Calculated properties

Task: estimate the DFT (PBEsol) result for Zr4Hf2Sc (#166).
Answer: minimum optical phonon frequency ω_min at the Γ point (imaginary modes negative) 28.85 1/cm

Task: estimate the SevenNet-l3i5 (machine-learned potential) result for Sc2ZrN3 (Immm).
Answer: minimum optical phonon frequency ω_min at the Γ point (imaginary modes negative) 168.7 1/cm

Task: estimate the DFT (PBEsol) result for LiMgPdSn-type SnCoFeTi.
Answer: minimum optical phonon frequency ω_min at the Γ point (imaginary modes negative) 212.2 1/cm

Q: What does PET-MAD-S 1.6 (machine-learned potential) give for Ge11C (#5)?
A: The minimum optical phonon frequency ω_min at the Γ point (imaginary modes negative) is 58.85 1/cm.

Task: estimate the DFT (PBEsol) result for Ru5Ni3 (P-6m2).
Answer: minimum optical phonon frequency ω_min at the Γ point (imaginary modes negative) 58.81 1/cm

Q: What does EAM (force field) give for Ni2PdCo3 (#156)?
A: The minimum optical phonon frequency ω_min at the Γ point (imaginary modes negative) is 59.13 1/cm.

Q: What does PET-OMat-S (machine-learned potential) give for NiHfSc (#62)?
A: The minimum optical phonon frequency ω_min at the Γ point (imaginary modes negative) is 64.05 1/cm.

Task: estimate the DFT (PBEsol) result for TaTi3C2N2 (#166).
Answer: minimum optical phonon frequency ω_min at the Γ point (imaginary modes negative) 134.1 1/cm

Q: What does EAM (force field) give for Al2Co3Ti2 (#160) (remark: doubtful: it relaxed to a cell whose proportions differ from the given one's by over 8%)?
A: The minimum optical phonon frequency ω_min at the Γ point (imaginary modes negative) is 54.47 1/cm.

Q: What does DFT (PBEsol) give for Zn3Cu2AuHf3 (#189)?
A: The minimum optical phonon frequency ω_min at the Γ point (imaginary modes negative) is 89.38 1/cm.

Q: What does DFT (PBEsol) give for ordered Cd0.2Zn0.8O (#82)?
A: The minimum optical phonon frequency ω_min at the Γ point (imaginary modes negative) is 102.0 1/cm.

Task: estimate the MACE-MPA-0 (machine-learned potential) result for Ru2PtGa3 (Cmmm).
Answer: minimum optical phonon frequency ω_min at the Γ point (imaginary modes negative) 85.94 1/cm